Computed values

Formula	Functional	Remark	Result
cubic lead selenide (110) covered by fcc cobalt (110)	r2SCAN+rVV10	this method failed a lab check: work of separation	work per unit area to separate the interface into two free surfaces 1.81 J/m^2
cubic indium phosphide (110) covered by tantalum nitride (10-10) [P-6m2]	r2SCAN+rVV10	this method failed a lab check: work of separation	work per unit area to separate the interface into two free surfaces 0.530 J/m^2
P63/mmc C(0001) on Pnnm In4Se3(010)	r2SCAN+rVV10	this method failed a lab check: work of separation	work per unit area to separate the interface into two free surfaces 0.173 J/m^2
cubic titanium nitride (100) covered by CsCl-type NdCd (100)	r2SCAN+rVV10	-	work per unit area to separate the interface into two free surfaces 1.71 J/m^2; minimum atom–atom distance between film and substrate 2.50 Å; contact potential difference Φ(NdCd) − Φ(TiN) 0.113 eV
P-6m2 MoP(10-11) on R-3c LaAlO3(11-20)	r2SCAN+rVV10	this method failed a lab check: work of separation	work per unit area to separate the interface into two free surfaces 1.64 J/m^2
orthorhombic yttrium fluoride (111) covered by tetragonal Rb2HgO2 (101)	r2SCAN+rVV10	-	work per unit area to separate the interface into two free surfaces 0.819 J/m^2; minimum atom–atom distance between film and substrate 2.11 Å; interface dipole -1.64 eV
cubic cesium chloride (110) covered by bcc niobium (110)	r2SCAN+rVV10	this method failed a lab check: work of separation	work per unit area to separate the interface into two free surfaces 0.557 J/m^2
tetragonal lanthanum copper oxysulfide (101) covered by hexagonal magnesium (10-11)	r2SCAN+rVV10	this method failed a lab check: work of separation	work per unit area to separate the interface into two free surfaces 1.03 J/m^2
orthorhombic YGe3 (021) covered by bcc lithium (110)	r2SCAN+rVV10	-	work per unit area to separate the interface into two free surfaces 1.78 J/m^2; minimum atom–atom distance between film and substrate 2.47 Å; contact potential difference Φ(Li) − Φ(YGe3) -1.19 eV
cubic tantalum nitride (100) covered by cubic niobium nitride (100)	r2SCAN+rVV10	-	work per unit area to separate the interface into two free surfaces 3.50 J/m^2; minimum atom–atom distance between film and substrate 2.20 Å; contact potential difference Φ(NbN) − Φ(TaN) 0.133 eV
cubic CsHgF3 (100) covered by hcp osmium (0001)	r2SCAN+rVV10	this method failed a lab check: work of separation	work per unit area to separate the interface into two free surfaces 2.44 J/m^2
hexagonal zinc oxide (0001)A covered by trigonal thulium oxysulfide (0001)	r2SCAN+rVV10	-	work per unit area to separate the interface into two free surfaces 2.01 J/m^2; minimum atom–atom distance between film and substrate 1.99 Å; interface dipole -0.846 eV
cubic titanium nitride (100) covered by cubic SrHg (100)	r2SCAN+rVV10	-	work per unit area to separate the interface into two free surfaces 0.969 J/m^2; minimum atom–atom distance between film and substrate 2.48 Å; contact potential difference Φ(SrHg) − Φ(TiN) 1.10 eV
tetragonal Ta2Ni (110) covered by bcc sodium (110), lattice match 2	r2SCAN+rVV10	-	work per unit area to separate the interface into two free surfaces 1.49 J/m^2; minimum atom–atom distance between film and substrate 3.08 Å; contact potential difference Φ(Na) − Φ(Ta2Ni) -1.13 eV
monoclinic Ba2ZnO3 (010) covered by face-centered cubic silver (111), lattice match 2	r2SCAN+rVV10	this method failed a lab check: work of separation	work per unit area to separate the interface into two free surfaces 0.542 J/m^2
trigonal thulium oxysulfide (0001) covered by rhombohedral SrZrN2 (10-14)	r2SCAN+rVV10	-	work per unit area to separate the interface into two free surfaces 1.14 J/m^2; minimum atom–atom distance between film and substrate 2.29 Å; interface dipole -1.27 eV
triclinic CaGe2O5 (10-1) covered by orthorhombic magnesium silicon nitride (010)	r2SCAN+rVV10	-	work per unit area to separate the interface into two free surfaces 2.06 J/m^2; minimum atom–atom distance between film and substrate 1.64 Å; interface dipole -1.18 eV
trigonal platinum diselenide (0001) covered by trigonal Co2AlSi2 (01-11)	r2SCAN+rVV10	-	work per unit area to separate the interface into two free surfaces 0.798 J/m^2; minimum atom–atom distance between film and substrate 2.34 Å; contact potential difference Φ(Co2AlSi2) − Φ(PtSe2) -0.280 eV
tetragonal Cu2CdSiTe4 (001) covered by cubic barium zirconate (100)	r2SCAN+rVV10	-	work per unit area to separate the interface into two free surfaces 0.823 J/m^2; minimum atom–atom distance between film and substrate 1.91 Å; interface dipole -0.452 eV
bilayer TaCo2Te2	r2SCAN+rVV10	this method failed a lab check: work of separation	energy per unit area required to separate the layers 0.377 J/m^2
chromium (110) deposited on rock salt-structured calcium oxide (001)	r2SCAN+rVV10	this method failed a lab check: a work of adhesion's change between two substrates	reversible work per unit area to separate the interface into two free surfaces 1.39 J/m^2; work of adhesion (limited to the metal's work of cohesion) 1.39 J/m^2; contact angle θ 124 degrees
monoclinic ScAl3N4 (010) [wurtzite (11-20)] covered by CrB-type nickel monoboride (010)	r2SCAN+rVV10	this method failed a lab check: work of separation	work per unit area to separate the interface into two free surfaces 1.45 J/m^2
rhombohedral KSmS2 (10-11) covered by rhombohedral bismuth (0001)	r2SCAN+rVV10	this method failed a lab check: work of separation	work per unit area to separate the interface into two free surfaces 0.276 J/m^2
P-6m2 MoP(10-10) on P42/mnm FeGa3(001)	r2SCAN+rVV10	this method failed a lab check: work of separation	work per unit area to separate the interface into two free surfaces 2.25 J/m^2
bcc potassium (111) covered by face-centered cubic silver (111)	r2SCAN+rVV10	-	work per unit area to separate the interface into two free surfaces 0.969 J/m^2; minimum atom–atom distance between film and substrate 3.01 Å; contact potential difference Φ(Ag) − Φ(K) 2.33 eV
rhombohedral calcium carbonate (0001) covered by monoclinic manganese phosphorus trisulfide (001)	r2SCAN+rVV10	-	work per unit area to separate the interface into two free surfaces 0.356 J/m^2; minimum atom–atom distance between film and substrate 2.99 Å; interface dipole 0.109 eV
rhenium (0001) deposited on tungsten carbide-structured molybdenum monocarbide (10−11)	r2SCAN+rVV10	-	reversible work per unit area to separate the interface into two free surfaces 4.62 J/m^2; work of adhesion (limited to the metal's work of cohesion) 4.62 J/m^2; contact angle θ 63.8 degrees; interlayer distance at the interface 2.14 Å
cubic cadmium telluride (110) covered by orthorhombic lanthanum gallate (100)	r2SCAN+rVV10	-	work per unit area to separate the interface into two free surfaces 0.681 J/m^2; minimum atom–atom distance between film and substrate 2.21 Å; interface dipole -0.356 eV
tetragonal silver indium sulfide (101) covered by hexagonal hafnium diboride (10-11)	r2SCAN+rVV10	this method failed a lab check: work of separation	work per unit area to separate the interface into two free surfaces 1.74 J/m^2
hexagonal magnesium (0001) covered by hcp osmium (0001)	r2SCAN+rVV10	-	work per unit area to separate the interface into two free surfaces 3.09 J/m^2; minimum atom–atom distance between film and substrate 2.63 Å; contact potential difference Φ(Os) − Φ(Mg) 1.60 eV
F-43m CdSe(110) on Cmc21 Rb2S3(100)	r2SCAN+rVV10	-	work per unit area to separate the interface into two free surfaces 0.582 J/m^2; minimum atom–atom distance between film and substrate 2.57 Å; interface dipole 0.565 eV
rhombohedral Ba2BiSbO6 (10-14) covered by α-Al (110), lattice match 2	r2SCAN+rVV10	this method failed a lab check: work of separation	work per unit area to separate the interface into two free surfaces 1.92 J/m^2